Calculated properties

CsLa2O4Rb [P-6m2] by DD-r2SCANH => computed largest Eg near the Fermi energy 5.617 eV, computed gap between the highest occupied and lowest unoccupied levels 5.617 eV
Se5TeZn6 [P31m], neutral vacancy on the Zn sublattice (V_{Zn}) (site 2 of 3), 36-atom host supercell by r2SCANh (remark: doubtful: the k-mesh, or the interpolation on it, may be too coarse) => computed largest Eg near the Fermi energy 2.042 eV, total spin magnetic moment of the cell 2 μ_B, maximum local spin moment 0.143 μ_B
Mo2S2SeTe, sheet by PBEsol => computed largest Eg near the Fermi energy 1.500 eV, computed gap between the highest occupied and lowest unoccupied levels 1.500 eV
MgIn2Se4 [P-42m] by HSE06 => computed largest Eg near the Fermi energy 2.037 eV, computed gap between the highest occupied and lowest unoccupied levels 2.037 eV
MnSb4Se7 [C2/m], substitutional I impurity at the Se site (I_{Se}) (next to 1 Mn and 3 Sb), 1-in-21 replacement by r2SCAN (remark: not the ground state; doubtful: the moment doesn't fit the electron count, so bands are partly filled on this k-mesh) => computed largest Eg near the Fermi energy 0.423 eV, computed gap between the highest occupied and lowest unoccupied levels 0.000 eV
Au4Hf2Sn4Zr [I-42m], neutral Zr antisite on the Sn site (Zr_{Sn}) (site 1 of 2), 33-atom host supercell by HSE06 => computed largest Eg near the Fermi energy 0.557 eV, computed gap between the highest occupied and lowest unoccupied levels 0.557 eV
Cd8SSe3Te4 [P3m1], substitutional P impurity at the Se site (P_{Se}) (site 2 of 3), 1-in-9 replacement by HSE06 => computed largest Eg near the Fermi energy 0.958 eV, computed gap between the highest occupied and lowest unoccupied levels 0.000 eV
Cu2O8Sr5 [I4/mmm], substitutional Ca impurity at the Sr site (Ca_{Sr}) (site 2 of 2), 1-in-15 replacement by PBEsol => computed largest Eg near the Fermi energy 0.465 eV, computed gap between the highest occupied and lowest unoccupied levels 0.465 eV